Simulation summary

Sc4Au4Sn3Ge [P-43m, No. 215]
functional: PET-OMat-S (machine-learned potential)
formation energy: -0.7 eV/atom

Ga5As3Sb2 [Cm, No. 8], neutral missing arsenic atom (v_As) (site 2 of 3), 30-atom host supercell
functional: DFT-r2SCAN
mean outward shift of the defect site's first shell of neighbours: -0.259 Å
largest shift of a host atom: 0.405 Å

SnMgO2 (010) surface [P2_1/m, No. 11], thickness t = 5.3 Å
functional: PBE+D3(BJ)
calculated band gap: 1.5 eV

K2MnF4 [I4/mmm], (001) surface, 6.6 Å film
functional: MACE-MPA-0+D3(BJ) (machine-learned potential)
surface energy: 0.3 J/m2

SnPb3SSe2Te [Pmmm, No. 47], neutral tellurium on the sulfur site (Te_S), 32-atom supercell, referenced to the pure elements
functional: MACE-MPA-0 (machine-learned potential)
formation energy: 0.5 eV

Ga3AlN4 (11-20) surface [P3m1, No. 156], thickness t = 4.7 Å
functional: PBE0@PBE
electron affinity: 3.3 eV

Ge2Si (001) surface [Cmcm, No. 63], H-capped slab of thickness 13.1 Å
functional: HSE06@PBE
ionization energy: 4.6 eV

2H-tungsten disulfide [P6_3/mmc, No. 194]
functional: LDA (VWN)
mean electron effective mass: 0.52 m_e